Calculated properties

formula, symmetry, case, method, contribution of {0001} to the surface area of the equilibrium crystal shape (ECS) [%]
Li2MgO2, "P-3m1, no. 164", face: (0 0 1), r²SCAN, 37